Simulation summary

With DD-PBE0 on HSE06 geometries, we obtain for Hg on Hf's site in monoclinic HfO2 (P21/c) (charge -3, spin 1/2, about C1 symmetry, nucleus: Hg with 6 O at 2.28 to 2.59 Å, part of the defect and with the most spin) (remark: this charge is never the stable one) a net spin on the atom (in its Voronoi cell) of 0.450 electrons. With r2SCAN on HSE06 geometries, we obtain for S on Si's site next to S on Si's site in diamond cubic Si (Fd-3m) (charge +1, spin 1/2, about D3d symmetry, nucleus: Si with 1 S at 2.30 Å and 3 Si at 2.33 to 2.36 Å, with the most spin, mean of 6 alike) (remark: probably depends on the cell's size; sensitive to the k-mesh) a net spin on the atom (in its Voronoi cell) of 0.052 electrons. Calculations on a Mg-for-Al substitution next to an O-for-N substitution in wurtzite AlN (charge +1, spin 1/2, about Cs symmetry, nucleus: Mg with 3 N at 1.98 to 2.21 Å and 1 O at 2.02 Å, part of the defect, 2.21 Å from the atom with the most spin) with DFT-HSE06 yield a net spin on the atom (in its Voronoi cell) of 0.025 electrons, a net s spin on the atom (in its PAW sphere) of -0.004 electrons, a net p spin on the atom (in its PAW sphere) of 0.008 electrons and a net d spin on the atom (in its PAW sphere) of 0.005 electrons. Calculations on a Sn-for-P substitution in zinc blende GaP (#216) (charge 0, spin 1/2, about C1 symmetry, nucleus: P with 4 Ga at 2.36 to 2.38 Å, 3.82 Å from the atom with the most spin) with DFT-HSE06 yield a net spin on the atom (in its Voronoi cell) of 0.052 electrons, a net s spin on the atom (in its PAW sphere) of 0.003 electrons, a net p spin on the atom (in its PAW sphere) of 0.030 electrons and a net d spin on the atom (in its PAW sphere) of 0.001 electrons.